a Si vacancy near the heterointerface of Si0.5Ge0.5 coherently grown on Si(001) (0.7 Å into the Si0.5Ge0.5 from interface 1, at a site bonded to 2 Ge + 2 Si, Fermi level at the VBM of Si0.5Ge0.5, against Si) was studied in HISS (remark: one site in one model; not checked against measurements), where its formation energy of the 0 charge state equals 3.93 eV, its formation energy of the -1 charge state equals 4.36 eV and its formation energy of the -2 charge state equals 5.18 eV. Within B3LYP-D4/C-PCM with no outer waters, aqueous-phase [Ce(HPO4)(H2O)8]+ (tricapped trigonal prismatic, doublet, ligand bound by 1 phosphoryl O, protonated at phosphoryl O; ligand, in any protonation state: phosphate) is found to have an O–H bond length of the H with the most positive partial charge of 0.970 Å, a zero-point vibrational energy of 577.2 kJ mol⁻¹ and a coordination number of Ce of 9.